Simulation summary

r2SCAN gives a (010)-oriented surface of ScIr5SnB3 (#26) a vacuum work function of 4.74 eV.
r2SCAN predicts that the (20-1) surface of Sc2CoSi2 (C2/m) has a vacuum work function of 3.23 eV.